DFT results

Compound; Space group; Functional; Result
Ge2 Mn1 Te4; R-3m; r2SCAN+U+rVV10; volume 27.3 Å³/atom
barium cadmium oxide BaCd15O16; Im-3m; HSE06 hybrid DFT; energy of formation -1.10 eV/atom
Ag7 Ga8 S32 Tl1 Zn16; I-42m; r2SCANh; volume 20.8 Å³/atom
Hf5B6; Cmmm; r2SCAN meta-GGA; "shear modulus 193 GPa; Young's modulus 445 GPa"